compound	symmetry	functional	result
Co<sub>2</sub>PdPtGe<sub>2</sub>	P4mm	r2SCAN+DMFT at 600 K with a fixed double counting, paramagnetic	paramagnet's gap by DMFT 0.0 eV; largest instantaneous local moment along one axis by DMFT 1.43 μB; paramagnet's largest lasting local moment along one axis by DMFT 0.42 μB
GeRu2O7	C2/c	r2SCAN+rVV10	magnetic moment 0.0 μB per atom